Computed values

(001) inverse spinel MgGa2O4 surface (Imma)
functional: r²SCAN
specific surface energy: 1.49 J/m2

SnGe25Si14 (P-4), (211) surface
functional: r²SCAN
remark: may be polar
specific surface energy: 1.34 J/m2

CdPd7BrF15 (P1), (110) surface
functional: r²SCAN
remark: may be polar
specific surface energy: 0.58 J/m2

(010) triclinic thallium magnesium zinc telluride Tl2Mg7Zn15Te24 surface (P1)
functional: r²SCAN
specific surface energy: 0.33 J/m2

(110) tetragonal cesium strontium zinc silicide CsSr3Zn3Si20 surface (P42/mmc)
functional: r²SCAN
specific surface energy: 0.89 J/m2

(100) monoclinic palladium boride Pd7B4 surface (C2/c)
functional: r²SCAN
specific surface energy: 1.45 J/m2

(105) tetragonal samarium iron silicide SmFe2Si2 surface (I4/mmm)
functional: r²SCAN
specific surface energy: 1.75 J/m2

(112) orthorhombic intermetallic Ca2Pt surface (Pnma)
functional: r²SCAN
specific surface energy: 0.73 J/m2

(001) tetragonal scandium ruthenium telluride Sc2RuTe2 surface (I-42d)
functional: r²SCAN
specific surface energy: 0.85 J/m2

monoclinic Sr5O4(O2) (C2/m), (30-1) facet
functional: r²SCAN
specific surface energy: 0.45 J/m2

(111) tetragonal thorium platinum silicide ThPt5Si surface (P4/mmm)
functional: r²SCAN
specific surface energy: 1.48 J/m2

(011) triclinic Hg10GeTcSe4S8 surface (P1)
functional: r2SCAN+rVV10
remark: may be polar
specific surface energy: 0.27 J/m2

(241) monoclinic Cs4Li4Cu2Ga2Se5S3 surface (C2)
functional: r²SCAN
remark: may be polar
specific surface energy: 0.33 J/m2

SrZn12 (Ima2), (001) surface
functional: r²SCAN
specific surface energy: 0.79 J/m2

(10-10) hexagonal copper chromium oxide CuCrO2 surface (P63/mmc)
functional: r2SCAN+U
specific surface energy: 1.25 J/m2

(112) tetragonal GeS2 surface (I-42d)
functional: r2SCAN+rVV10
specific surface energy: 0.59 J/m2

(10-12) hexagonal tantalum niobium nitride TaNb2N3 surface (P-6m2)
functional: r²SCAN
specific surface energy: 3.06 J/m2

(100) monoclinic lanthanum magnesium manganese oxide La2MgMnO6 surface (P21/c)
functional: r2SCAN+U
specific surface energy: 1.49 J/m2

(111) monoclinic yttrium tin tantalum oxide Y8SnTa3O21 surface (C2)
functional: r²SCAN
specific surface energy: 1.18 J/m2

(110) orthorhombic indium gallium antimonide InGa4Sb5 surface (Imm2)
functional: r²SCAN
specific surface energy: 0.64 J/m2

Sc3ZrN4 (Cmmm), (201) surface
functional: r2SCAN+rVV10
specific surface energy: 1.68 J/m2

(011) orthorhombic potassium palladium telluride K2PdTe2 surface (Immm)
functional: r2SCAN+rVV10
specific surface energy: 0.30 J/m2

(001) tetragonal Cu3SbTe surface (P4/nmm)
functional: r²SCAN
specific surface energy: 0.11 J/m2

(110) tetragonal Ca5Pt2ICl surface (I4/mcm)
functional: r²SCAN
specific surface energy: 0.60 J/m2

(021) monoclinic palladium hafnium oxide PdHf7O16 surface (Cc)
functional: r²SCAN
specific surface energy: 1.57 J/m2

CaPd6Ag (P4/mmm), (001) surface
functional: r2SCAN+rVV10
specific surface energy: 1.63 J/m2

Cu5Ga5O10N2 (P2/m), (310) surface
functional: r2SCAN+U+rVV10
remark: may be polar
specific surface energy: 1.39 J/m2

(110) tetragonal aluminum vanadium oxide Al2VO4 surface (P4122), alternative termination
functional: r2SCAN+U
specific surface energy: 1.84 J/m2

(01-18) rhombohedral Li8Zn2As2Se3 surface (R-3m)
functional: r2SCAN+rVV10
specific surface energy: 0.58 J/m2

Pb3As2S8 (R-3c), (11-20) surface
functional: r²SCAN
specific surface energy: 0.17 J/m2

(211) cubic scandium tantalum carbide ScTaC surface (F-43m)
functional: r²SCAN
specific surface energy: 2.26 J/m2

Pr2OBr2 (P-4m2), (001) surface
functional: r2SCAN+rVV10
specific surface energy: 0.25 J/m2